| formula | case | method | remark | length of the shortest carbon–hydrogen bond [Å] | maximum bond distance r<sub>max</sub>(C–H) [Å] | height h above the top non-H atom of the adsorbate-free slab [Å] |
|---|---|---|---|---|---|---|
| clean (10-10) surface of AlN | C atom (in C9H24HfN3; bonded to 3 H and N; C-N 1.47 Å) of reacted Hf(NEtMe)4 (split into C9H24HfN3 (on Al and N) and C3H8N (on Al)), coverage = 0.59/nm2 | r2SCAN+rVV10 | other products may be lower | 1.08 | 1.10 | 2.7 |